Simulation summary

At the r2SCAN with HSE06 band edges level, Cl on O's site in CaGeO3 (space group I41/a) (site 16f at 0.07 0.33 0.03, in the growth that favours it most) shows a formation energy with Fermi level at valence band top (charge +1) of -1.14 eV.
At the r2SCAN+SOC level, ZnCoCaP (space group P4/nmm) shows an orbital moments (spins along c, Co) of 0.004 μB and an orbital moments (spins along a, Co) of 0.003 μB.
At the r2SCAN level, Sn2ZnIr2 (space group Immm) shows a field gradient Vzz (Ir) of -15.3 ×10²¹ V/m², a field gradient's asymmetry (Ir) of 0.21, a quadrupole coupling size (Ir) of 302 MHz and a highest NQR line (Ir) of 152 MHz.
According to r2SCAN, the Mössbauer hyperfine parameters of 197Au in AuCuNa4As2 (space group C2/m) has a quadrupole splitting (Au) of -5.23 mm/s, a field gradient Vzz (Au) of -48.1 ×10²¹ V/m² and a field gradient's asymmetry (Au) of 0.39.
At the r2SCAN+SOC level, holes in YTe2 (space group P4/nmm) (remark: The undoped crystal's own electrons and holes change the coefficient by 10 μV/K or more up to 10²⁰ per cm³ at 300 K, up to 10²¹ at 600 K and up to 10²¹ at 900 K, and the second set's often at heavier doping and lower temperature too. Those values hang on the overlap, and on giving electrons and holes the same relaxation time. r2SCAN can close a real gap) shows a Seebeck coefficient at 300 K (doping 1e+20 per cm³) of 1 μV/K.
According to r2SCAN, In2ZnPt2PdHf3 (space group Amm2) has a field gradient Vzz (Pt) of 32.2 ×10²¹ V/m² and a field gradient's asymmetry (Pt) of 0.35.
At the r2SCAN+rVV10 level, Rb6OBr3 (space group R-3c) shows a mean Bader charge (Rb) of 0.76 e, a mean Bader charge (O) of -1.50 e and a mean Bader charge (Br) of -0.87 e.
At the HSE06 level, a fluorine-on-oxygen substitution paired with a fluorine-on-oxygen substitution in zircon-type ZrSiO4 shows a net spin moment (charge +2) of 0 μB.
According to r2SCAN, Ti (space group R-3m) has an electrons outside the atoms per formula unit of 0.07.
At the r2SCAN level, Au5PtPd4 (space group P-1) shows a field gradient Vzz (Pt) of 2.20 ×10²¹ V/m² and a field gradient's asymmetry (Pt) of 0.83.
At the HSE06+SOC level, electrons in YNb3S6 (space group P63/mcm) shows a Seebeck coefficient at 600 K (doping 1e+21 per cm³) of -65 μV/K.
At the r2SCAN level, a neutral tin vacancy in full-Heusler SnMnRh2 (Sn-rich limit) (remark: ends as Mn on Sn's site beside a vacancy of Mn) shows a change of net moment of -3.3 μB.
At the r2SCAN+SOC level, electrons in α-AgSbS2 (space group C2/c) shows a Seebeck coefficient at 300 K (doping 1e+20 per cm³) of -151 μV/K and a Seebeck coefficient at 300 K (doping 1e+21 per cm³) of -26 μV/K.
At the HSE06+SOC level, Cd4HgTe5 (space group R3m) shows a undoped Seebeck coefficient (c, 600 K) of -575 μV/K and a undoped Seebeck coefficient (c, 900 K) of -370 μV/K.
According to r2SCAN+rVV10, the Mössbauer hyperfine parameters of 197Au in AuLaBaSe3 (space group Cmcm) has a quadrupole splitting (Au) of -1.10 mm/s, a field gradient Vzz (Au) of -9.49 ×10²¹ V/m² and a field gradient's asymmetry (Au) of 0.78.
According to HSE06+SOC, LaTeCl (space group P4/nmm) has a undoped Seebeck coefficient (600 K) of -179 μV/K and a undoped Seebeck coefficient (900 K) of -150 μV/K.
According to r2SCAN, Ba4SrIr (space group C2/c) has a quadrupole coupling size (Ir) of 149 MHz and a highest NQR line (Ir) of 79.4 MHz.
At the r2SCAN level, Co2ZrSc2 (space group C2/c) shows a Curie Weiss temperature of 8.2 K.
According to r2SCAN+SOC, AuPtFe2 (space group Pmmm) has a magnetic anisotropy constant of 3.34 MJ/m³, a magnetic anisotropy energy of 0.60 meV per magnetic atom, a magnetic anisotropy field of 6.2 T, a magnetic hardness parameter of 1.52 and a bound on the energy product of 363 kJ/m³.
At the HSE06+SOC level, electrons in CaB12H12 (space group C2/c) shows a Seebeck coefficient at 300 K (doping 1e+21 per cm³) of -22 μV/K.
According to r2SCAN with HSE06 band edges, V on Mg's site in MgZn2(AsO4)2 (space group P21/c) (in the growth that favours it most) (remark: further charges may be stable) has a formation energy with Fermi level at valence band top (charge +3) of -4.24 eV, a formation energy with Fermi level at valence band top (charge +2) of -3.69 eV, a formation energy with Fermi level at valence band top (charge +1) of -1.89 eV, a formation energy with Fermi level at valence band top (charge 0) of 1.79 eV, a formation energy with Fermi level at valence band top (charge -1) of 6.39 eV and a formation energy with Fermi level at valence band top (charge -2) of 10.96 eV.
At the r2SCAN+SOC level, NiCo9W2 (space group P4/mmm) shows a magnetic anisotropy constant of 0.79 MJ/m³ and a magnetic anisotropy energy of 0.083 meV per magnetic atom.
According to r2SCAN+SOC, Ti5Mn4Ag (space group P4/mmm) has a magnetic anisotropy constant of -0.084 MJ/m³ and a magnetic anisotropy energy of -0.019 meV per magnetic atom.
According to HSE06, Zr on Er's site in ErPO4 (space group I41/amd) (remark: 4f levels left out) has a transition level below conduction band (0/-1) of 0.63 eV.